Simulation summary

α-cristobalite SiO2(101) with a single-silanol density of 4.9 nm⁻², band of the O-H stretch of weakly hydrogen-bonded OH2 bonded to Y (one mode per cell) at the reacting site after the step Y-O-H* + HfCl4 → Y-O-HfCl3* + HCl (earlier: YCp3 binds at O-H and loses Cp as CpH, then H2O replaces the grafted group's Cp with OH, releasing CpH (twice)), 1.6 nm² cell
functional: r²SCAN+rVV10
remark: one OH had gained or lost an atom beforehand, which the equation doesn't show; the product may have lower forms
mean length of the stretching bonds: 0.973 Å
Cartesian force constant between the bond's two atoms (along the bond): 45.0 eV/Å²
hydrogen-bond length from H to O: 2.28 Å